Formula  System  Method  Remark  Result
reaction IrCp(CO)2* → Ir(cyclo[CCHCHCHCH])(CO)2* + H* on Ir(211) precovered with 7.7 O per nm²  lateral cell area: 1.82 nm²  harmonic transition-state theory on RPBE//rev-vdW-DF2  an adsorbed state may be short-lived; may be too fast, as any rise to the separated fragments isn't counted; further bonds break past the saddle; the reactant is unbound in this method, so this means little  log10 of the rate constant of the forward reaction in s⁻¹ at 200 °C 6.7; log10 of the rate constant of the forward reaction in s⁻¹ at 300 °C 7.8; log10 of the rate constant of the forward reaction in s⁻¹ at 400 °C 8.6
reaction Ru(chd)(CO)3* → Ru(cyclo[CH2CHCHCHCHCH])(CO)3* + H* on Al-terminated RuAl(100) precovered with 4.3 C2H5 per nm²  1.61 nm² cell, chd: 1,3-cyclohexadiene  harmonic transition-state theory on optB88-vdW//rev-vdW-DF2  the same calculation in rev-vdW-DF2 missed its lab check on clean surfaces' barriers; the barrier may be too high, as the path starts above the reactants' lowest state; no saddle was found on the path; may be too fast, as any rise to the separated fragments isn't counted  log10 of the rate constant of the forward reaction in s⁻¹ at 200 °C -8.2; log10 of the rate constant of the forward reaction in s⁻¹ at 300 °C -4.6; log10 of the rate constant of the forward reaction in s⁻¹ at 400 °C -2.1; log10 of the probability of reaction per impinging gas molecule at 300 °C, provided the layer does not block it -15.3
reaction Ru(cymene)(tmm)* → Ru(cyclo[C(CH(CH3)2)CHCHC(CH2)CHCH])(tmm)* + H* on Ru(0001) precovered with 5.0 O per nm²  1.59 nm² cell, cymene: p-cymene, tmm: trimethylenemethane  harmonic transition-state theory on rev-vdW-DF2  this method missed its lab check on clean surfaces' barriers; may be too fast, as any rise to the separated fragments isn't counted  log10 of the rate constant of the forward reaction in s⁻¹ at 200 °C 9.5; log10 of the rate constant of the forward reaction in s⁻¹ at 300 °C 10.1; log10 of the rate constant of the forward reaction in s⁻¹ at 400 °C 10.6
the reaction CH3CH2OH* → CH2CH2OH* + H* on Mo(110) precovered with 5.3 I per nm²  1.12 nm² cell  harmonic transition-state theory on optB88-vdW//rev-vdW-DF2  the same calculation in rev-vdW-DF2 missed its lab check on clean surfaces' barriers; the layer rearranges into a higher form than its reference, and a lower one may exist; the barrier may be too high, as the path starts above the reactants' lowest state  log10 of the rate constant of the forward reaction in s⁻¹ at 200 °C -0.3; log10 of the rate constant of the forward reaction in s⁻¹ at 300 °C 1.7; log10 of the rate constant of the forward reaction in s⁻¹ at 400 °C 3.1
dissociation of adsorbed CH3OH into adsorbed CH2OH and H on the Rh(211) surface precovered with 1.7 MeCp ligands per nm²  lateral cell area: 1.78 nm²  harmonic transition-state theory on RPBE//rev-vdW-DF2  the layer has a lower arrangement that the search missed  log10 of the rate constant of the forward reaction in s⁻¹ at 200 °C 5.6; log10 of the rate constant of the forward reaction in s⁻¹ at 300 °C 6.7; log10 of the rate constant of the forward reaction in s⁻¹ at 400 °C 7.5; log10 of the site-normalized backward rate constant in s⁻¹ at unit coverages, 300 °C 5.5
elementary step SiHCl3* → SiHCl2* + Cl* on the Co/Si-terminated CoSi(100) surface precovered by 1.3 iPr-amd nm⁻²  1.56 nm² cell, iPr-amd: N,N'-diisopropylacetamidinate  harmonic transition-state theory on rev-vdW-DF2  this method missed its lab check on clean surfaces' barriers; the saddle is mainly another motion than the bond's breaking  log10 of the rate constant of the forward reaction in s⁻¹ at 200 °C 11.7; log10 of the rate constant of the forward reaction in s⁻¹ at 300 °C 11.9; log10 of the rate constant of the forward reaction in s⁻¹ at 400 °C 12.0; log10 of the site-normalized backward rate constant in s⁻¹ at unit coverages, 300 °C -3.1
step SiHCH3* → CH3* + SiH* on the tetragonal polymorph of MoSi2, (110) facet, Mo/Si-terminated  -  harmonic transition-state theory on RPBE//rev-vdW-DF2  -  log10 of the rate constant of the forward reaction in s⁻¹ at 200 °C 0.3; log10 of the rate constant of the forward reaction in s⁻¹ at 300 °C 2.5; log10 of the rate constant of the forward reaction in s⁻¹ at 400 °C 4.0; log10 of the site-normalized backward rate constant in s⁻¹ at unit coverages, 300 °C 9.7
reaction Al(N(CH3)2)2I* → Al(N(CH3)2)2* + I* on Al/Cu-terminated θ-CuAl2(101)  -  harmonic transition-state theory on rev-vdW-DF2  this method missed its lab check on barriers  log10 of the rate constant of the forward reaction in s⁻¹ at 200 °C 7.8; log10 of the rate constant of the forward reaction in s⁻¹ at 300 °C 8.7; log10 of the rate constant of the forward reaction in s⁻¹ at 400 °C 9.4; log10 of the site-normalized backward rate constant in s⁻¹ at unit coverages, 300 °C 9.7; common logarithm of the reaction probability per molecule striking the surface from the gas at 300 °C 0.0
HI* dissociation to H* + I* on I-precovered (6.7 nm⁻²) Si-terminated Mo3Si(110)  lateral cell area: 1.35 nm²  harmonic transition-state theory on rev-vdW-DF2  this method missed its lab check on clean surfaces' barriers  log10 of the rate constant of the forward reaction in s⁻¹ at 200 °C 8.2; log10 of the rate constant of the forward reaction in s⁻¹ at 300 °C 9.0; log10 of the rate constant of the forward reaction in s⁻¹ at 400 °C 9.6; log10 of the site-normalized backward rate constant in s⁻¹ at unit coverages, 300 °C 8.4
the reaction NO* → N* + O* on Pt(111)  -  harmonic transition-state theory on RPBE//rev-vdW-DF2  -  log10 of the rate constant of the forward reaction in s⁻¹ at 200 °C -11.5; log10 of the rate constant of the forward reaction in s⁻¹ at 300 °C -7.3; log10 of the rate constant of the forward reaction in s⁻¹ at 400 °C -4.3; log10 of the site-normalized backward rate constant in s⁻¹ at unit coverages, 300 °C -4.7
surface reaction Hf(HCl)(NH)Cl_ads → Hf(NH)Cl_ads + HCl_ads at the Hf/N-terminated (100) surface of HfN  -  harmonic transition-state theory on rev-vdW-DF2  this method missed its lab check on barriers; freeing the products takes more than this barrier; a reactant or product has no intact minimum; further bonds break past the saddle  log10 of the rate constant of the forward reaction in s⁻¹ at 200 °C 10.6; log10 of the rate constant of the forward reaction in s⁻¹ at 300 °C 10.9; log10 of the rate constant of the forward reaction in s⁻¹ at 400 °C 11.1
N(CH3)3* → CH3N(CH2)CH3* + H* step on the (001) face of Al/Cu-terminated η2-CuAl, indexed with b < c < a  -  harmonic transition-state theory on RPBE//rev-vdW-DF2  -  log10 of the rate constant of the forward reaction in s⁻¹ at 200 °C -3.3; log10 of the rate constant of the forward reaction in s⁻¹ at 300 °C -0.6; log10 of the rate constant of the forward reaction in s⁻¹ at 400 °C 1.4; log10 of the site-normalized backward rate constant in s⁻¹ at unit coverages, 300 °C -0.3; common logarithm of the reaction probability per molecule striking the surface from the gas at 300 °C -14.6
Al(CH3)2Cl* ⟶ Al(CH3)Cl* + CH3* on Al/Ni-terminated NiAl(110) with a CH2CHCH2 areal density of 3.2 per nm²  lateral cell area: 0.94 nm²  harmonic transition-state theory on rev-vdW-DF2  this method missed its lab check on clean surfaces' barriers; the barrier may be too high, as the path starts above the reactants' lowest state; the saddle has no imaginary mode on a rigid slab; may be too fast, as any rise to the separated fragments isn't counted  log10 of the rate constant of the forward reaction in s⁻¹ at 200 °C 5.1; log10 of the rate constant of the forward reaction in s⁻¹ at 300 °C 6.4; log10 of the rate constant of the forward reaction in s⁻¹ at 400 °C 7.2; log10 of the probability of reaction per impinging gas molecule at 300 °C, provided the layer does not block it -3.2
reaction Co(tmeda)Cl2* → Co(tmeda)Cl* + Cl* on Si-terminated CoSi2(111) precovered with 8.1 Cl per nm²  1.49 nm² cell, tmeda: tetramethylethylenediamine  harmonic transition-state theory on optB88-vdW//rev-vdW-DF2  the same calculation in rev-vdW-DF2 missed its lab check on clean surfaces' barriers; the surface itself rearranges; the barrier may be far too high, as the path may not begin at the reactant's lowest pose; only an estimate, as no saddle converged; may be too fast, as any rise to the separated fragments isn't counted  log10 of the rate constant of the forward reaction in s⁻¹ at 200 °C -8.6; log10 of the rate constant of the forward reaction in s⁻¹ at 300 °C -4.9; log10 of the rate constant of the forward reaction in s⁻¹ at 400 °C -2.4
cleavage of Al(CH3)BrCl* into Al(CH3)Cl* + Br* on a D0₂₃ ZrAl3(110) slab terminated by Al  -  harmonic transition-state theory on RPBE//rev-vdW-DF2  -  log10 of the rate constant of the forward reaction in s⁻¹ at 200 °C 11.9; log10 of the rate constant of the forward reaction in s⁻¹ at 300 °C 12.0; log10 of the rate constant of the forward reaction in s⁻¹ at 400 °C 12.1; log10 of the site-normalized backward rate constant in s⁻¹ at unit coverages, 300 °C 10.6; common logarithm of the reaction probability per molecule striking the surface from the gas at 300 °C 0.0
reaction Ti(CH2)* → Ti* + CH2* on Si/Ti-terminated Ti5Si3(0001)  -  harmonic transition-state theory on r2SCAN+rVV10//rev-vdW-DF2  the same calculation in rev-vdW-DF2 missed its lab check on barriers; run without spin, with rev-vdW-DF2's change with spin added; the program warned about an electronic state; the saddle has no imaginary mode on a rigid slab  log10 of the rate constant of the forward reaction in s⁻¹ at 200 °C 12.0; log10 of the rate constant of the forward reaction in s⁻¹ at 300 °C 12.1; log10 of the rate constant of the forward reaction in s⁻¹ at 400 °C 12.2; log10 of the site-normalized backward rate constant in s⁻¹ at unit coverages, 300 °C 9.8